Simulation summary

[r2SCAN+rVV10] tetragonal BaTiO3(100) on hexagonal MoS2(0001): ideal work of separation = 0.51 J m-2, d_min (film–substrate) = 2.86 angstrom
[r2SCAN+rVV10] monoclinic In2Ge2O7(111) on rhombohedral CdCN2(11-20): ideal work of separation = 1.20 J m-2, d_min (film–substrate) = 1.88 angstrom, interface dipole Δ = 0.72 eV
[r2SCAN+rVV10] orthorhombic BaZnF4(110) on cubic SiGe(110): ideal work of separation = 1.38 J m-2, d_min (film–substrate) = 1.68 angstrom, interface dipole Δ = -1.18 eV
[r2SCAN+rVV10] tetragonal MnGa(001) on tetragonal PbClF(001) (remark: this method failed a lab check: work of separation): ideal work of separation = 0.63 J m-2